Simulation summary

Q: What does r2SCAN+rVV10 give for one Ni atom on free-standing monolayer 1H-MoSe2 with two neighbouring empty Se columns (remark: this method missed its lab check)?
A: The binding energy (at its deepest site, against the free atom, positive if bound) is 4.49 eV, the energy relative to the free atom (at the transition state for passing through) is -4.03 eV, the energy relative to bulk Ni (at its deepest site) is 0.35 eV, the energy relative to bulk Ni (at the transition state for passing through) is 0.81 eV, the energy relative to an adatom on the pristine sheet (at its deepest site) is -1.65 eV and the energy relative to an adatom on the pristine sheet (at the transition state for passing through) is -1.19 eV.

Q: What does r2SCAN+rVV10 give for the reaction P-O + H2O → P-OH + H-O of one molecule with one P-O bond in phosphosilicate glass with one P to eight Si (modelled as Si32P4O74) (at one 1.56 Å bond picked for a low transition state, with the attacked P bonded to 4 O, and the leaving O to 1 P and 1 Si at an angle of 153° to the bond) (remark: not checked against measurements; the glass is a bond-switching model)?
A: The energy of the molecule beside the bond before it reacts (relative to the free gas and the empty glass) is -0.59 eV.

Task: estimate the transition-state theory on r2SCAN+rVV10 result for the reaction [C5H15N2Si]* + Ru(tmm)(CO)3 → [C5H15N2Si]Ru(tmm)(CO)2* + CO (Ru(tmm)(CO)3 = tricarbonyl(trimethylenemethane)ruthenium) at a full inhibitor layer of tris(dimethylamino)(methyl)silane (bound by SiMe(NMe2)3 + H* → SiC5H15N2* + C2H7N; 1.4 per nm²) on amorphous SiO$_{2}$ film surface with an areal OH density of 4.1/nm² (10 Pa gas pressure, 1.45 nm² cell) (remark: not checked against measurements; an unconfirmed saddle; one patch of a glass that a learned potential made; the slab has a lower form; with estimated vibrations).
Answer: log10 of the net rate per site in s⁻¹, ignoring competing reactions (150 °C) -18.4, log10 of the net rate per site in s⁻¹, ignoring competing reactions (250 °C) -15.2 and log10 of the net rate per site in s⁻¹, ignoring competing reactions (350 °C) -13.0

Task: estimate the dielectric-dependent range-separated hybrid r2SCAN result for an adatom of O on free-standing monolayer SnO (remark: such values missed their lab check).
Answer: transition level above valence band (+2/0) 1.41 eV, transition level below conduction band (+2/0) 4.21 eV, transition level relative to the vacuum level (+2/0) -5.65 eV, transition level above valence band (0/-2) 3.37 eV, transition level below conduction band (0/-2) 2.25 eV and transition level relative to the vacuum level (0/-2) -3.68 eV

Q: What does G0W0@r2SCAN + r2SCAN relaxation energies give for arsenic at an interstitial site (As$_{i}$) in MgAl$_{2}$O$_{4}$ spinel [Fd-3m] (remark: a lower state may be missing; an unsure finite-size correction; the host's gap may be too narrow; not converged with the cell's size; not checked against measurements)?
A: The transition level above valence band (+5/+3) is 2.45 eV and the transition level above valence band (+3/+2) is 4.30 eV.

Q: What does RPBE ΔSCF on r2SCAN+rVV10 geometries give for a Cl atom (bonded to Ti of the surface) of reacted SiHCl3 (split into Cl2HSi (on Ti) and Cl (on Ti)) on pristine TiN(100) (coverage 0.86 × 10¹⁴ cm⁻²) (remark: its lab check passed, but had no case like this; other products may be lower)?
A: The core-level Cl 2p3/2 binding energy (from the Fermi level, calibrated to one measured line) is 198.00 eV.

Q: What does binary-encounter-Bethe (BEB) theory on Hartree-Fock orbitals with an ωB97M-V threshold give for gaseous RuI(CO)2 (name: dicarbonyliodoruthenium) (remark: not checked against measurements; Hartree-Fock's electronic state may differ from DFT's)?
A: The total electron-impact ionization cross section at 10 eV is 0.447 Å², the total electron-impact ionization cross section at 12 eV is 1.59 Å², the total electron-impact ionization cross section at 15 eV is 3.64 Å², the total electron-impact ionization cross section at 20 eV is 6.49 Å², the total electron-impact ionization cross section at 30 eV is 10.8 Å² and the total electron-impact ionization cross section at 50 eV is 14.1 Å².

Task: estimate the transition-state theory on optB88-vdW//r2SCAN+rVV10 result for the reaction Ru(EtCp)2 → Ru(EtCp)* + EtCp* (Ru(EtCp)2 = bis(ethylcyclopentadienyl)ruthenium) on native oxide of tungsten, modeled as amorphous WO$_{3}$ with 4.1 OH per nm² (10 Pa gas pressure, 1.46 nm² cell) (remark: r2SCAN+rVV10 missed its lab check on sticking probabilities; a higher saddle may lie on the way; one patch of a glass that a learned potential made; the saddle covers only part of the step; with estimated vibrations).
Answer: log10 of the rate constant of the reaction from the adsorbed state in s⁻¹ (250 °C) -11.8

Q: What does rev-vdW-DF2 give for the reaction CH3C(CH)OH* → CH3C(C)OH* + H* on Ir(211)?
A: The C-H distance in the transition state (breaking bond) is 1.46 Å, the magnitude of the transition state's imaginary frequency (rigid slab) is 751 cm-1, the net Bader charge on the adsorbate in the transition state is -0.17 e and the zero-point correction to the forward barrier is -0.13 eV.

Q: What does r2SCAN+rVV10 with spin–orbit coupling give for substitutional Cl on one S site with an adjacent S vacancy on the opposite side of free-standing monolayer 2H-WS$_{2}$ (remark: such values missed their lab check)?
A: The transition level above valence band (+1/0) is 0.53 eV, the transition level below conduction band (+1/0) is 1.18 eV, the transition level relative to the vacuum level (+1/0) is -5.19 eV, the transition level above valence band (0/-1) is 1.64 eV, the transition level below conduction band (0/-1) is 0.07 eV and the transition level relative to the vacuum level (0/-1) is -4.08 eV.

Task: estimate the r2SCAN+rVV10 result for the reaction Hf* + 4 F* + HI(g) → Hf vacancy + HfF3I(g) + HF(g) at a top Hf atom (originally bonded to 6 F) on HfF$_{4}$ in amorphous form (in-plane supercell area: 1.39 nm2) (remark: this method missed its lab check on which materials etch; one site of one small amorphous model).
Answer: overall reaction energy per atom removed 3.31 eV

Task: estimate the HSE06 (relaxed in HSE06) result for an O vacancy in amorphous In-Zn oxide (In:Zn = 1:5) (Fermi level at the conduction band minimum, against ½O2) (remark: a learned potential made the glass; not checked against measurements).
Answer: standard deviation over samples of the lowest formation energy plus long-range migration barrier (charge +2) 0.23 eV

Task: estimate the rev-vdW-DF2 result for the reaction SiO* → O* + Si* on W(110) (remark: not checked against measurements).
Answer: reaction energy (each species adsorbed separately) -1.05 eV

Q: What does CCSD(T)//ωB97X-D3(BJ) give for the gas-phase dissociative electron attachment e⁻ + Zr(NMe2) → Zr + NMe2⁻ (remark: not checked against measurements; a ground state's spin is unsure; an atom's spin-orbit lowering may be too small)?
A: The thermochemical threshold energy at 0 K is 3.12 eV.

Q: What does transition-state theory on optB88-vdW//r2SCAN+rVV10 give for the reaction HfCl4 → HfCl3* + Cl* at a full inhibitor layer of 3-hexyne (bound by hexyne → C6H9* + ½ H2; 3.4 per nm²), less one molecule per cell, on bare Co(0001) (1.47 nm² cell, gas at 10 Pa) (remark: not checked against measurements; from a constrained structure, not a true saddle; the product can fall back, so it assumes a further step that takes 1 s; the top may be a constrained point on the way into the layer; with estimated vibrations)?
A: The log10 of the net rate per site in s⁻¹, ignoring competing reactions (150 °C) is -4.9, the log10 of the net rate per site in s⁻¹, ignoring competing reactions (250 °C) is -6.4 and the log10 of the net rate per site in s⁻¹, ignoring competing reactions (350 °C) is -7.3.

Q: What does r2SCAN+rVV10 give for a surface Si atom (bonded to 3 Si, and to Al of the adsorbate; 0.1 Å above the adsorbate-free surface's top heavy atom) beside reacted Al(NMe2)3 (turned into C6H19AlN3 (with H from the slab, on Si)) on hydrogen-passivated Si(100)-2×1 surface with a single H on every dimer atom (coverage 0.85 × 10¹⁴ cm⁻²) (remark: other products may be lower)?
A: The shortest bond length Si-Si is 2.37 Å, the longest bond length Si-Si is 2.42 Å and the bond length Si-Al (to the adsorbate) is 2.49 Å.

Task: estimate the PBEsol ΔSCF on r2SCAN+rVV10 geometries result for an N atom (bonded to 2 H and C, and to Al of the surface) of intact adsorbed tBuNH2 on pristine NiAl(110) (coverage 1.08 × 10¹⁴ cm⁻²) (remark: not checked against measurements).
Answer: core-level N 1s binding-energy shift (relative to N bonded to 2 H and C in gaseous tBuNH2, after adding the adsorbate-free surface's work function) 0.09 eV

Q: What does r2SCAN+rVV10 give for hexagonal GaN (layered, basal planes fixed flat) with 18.8% Zn cation-site occupancy and a compensating N-site vacancy fraction of 6.25% (no applied stress, one SQS realization with cell contents Ga$_{39}$Zn$_{9}$N$_{45}$) (remark: not checked against measurements)?
A: The energy relative to the wurtzite phase is 351.6 meV per formula unit.

Q: What does ωB97M-V//ωB97X-D3(BJ) give for the gas-phase dissociation SiMe(NC4H8)⁺ → SiMe + NC4H8⁺ (rearranged) (ligand: pyrrolidino) (remark: not checked against measurements)?
A: The dissociation energy at 0 K is 1.74 eV.

Task: estimate the ωB97X-D3(BJ) result for gaseous Co(NH2)(chd) (name: amido(1,3-cyclohexadiene)cobalt) (remark: a ground state's spin is unsure).
Answer: Co-N distance 1.828 Å, shortest Co-C distance (center to ligand) 2.049 Å, longest Co-C distance (center to ligand) 2.250 Å and N-Co-chd angle 153 degrees

Q: What does DFT (r2SCAN) give for the (111) ISF in cubic Ag [Fm-3m] (2% in-plane biaxial compression) (remark: rough)?
A: The expansion normal to the fault is 0.02 Å.

Task: estimate the CCSD(T)//ωB97X-D3(BJ) result for the gas-phase dissociation SiCpCl2 → SiCpCl + Cl (remark: not checked against measurements).
Answer: bond dissociation energy at 0 K 2.55 eV

Task: estimate the r2SCAN+rVV10 result for a free-standing (112) film of 8 cation layers cut from tetragonal (P42/nmc) ZrO2 (indexed on a 3.6 × 3.6 × 5.2 Å cell, with 1 × (3 O replaced by 2 N) on each face per 37 Å² cell) (remark: not checked against measurements; it may have no barrier to the lower form; only metastable).
Answer: polar displacement of the cations relative to the anions in the film's middle (in-plane magnitude) 0.011 Å and polar displacement of the cations relative to the anions in the film's middle (out-of-plane magnitude) 0.026 Å

Q: What does ωB97M-V//ωB97X-D3(BJ) give for gaseous SbCl2(OMe) (name: dichloro(methoxo)antimony)?
A: The Cl 3p share of the orbital emptied by vertical ionization is 44 %, the Sb 5p share of the orbital emptied by vertical ionization is 25 %, the Sb 5s share of the orbital emptied by vertical ionization is 18 %, the O 2p share of the orbital emptied by vertical ionization is 7 % and the root-mean-square radius of the orbital emptied by vertical ionization is 2.1 Å.